{"formula": "NaLaZnCd3P4", "sg": "Pm", "xc": "LDA", "remark": "doubtful: it includes the strain energy of another functional's geometry", "energy of mixing ΔE_mix (reference states: NaLaCd4P4 and NaLaZn4P4, both in space group P2/m) [meV/atom]": 16.95}
{"formula": "CdZn3LaNaP4", "sg": "Pm", "xc": "LDA", "remark": "doubtful: it includes the strain energy of another functional's geometry", "energy of mixing ΔE_mix (reference states: NaLaCd4P4 and NaLaZn4P4, both in space group P2/m) [meV/atom]": 25.41}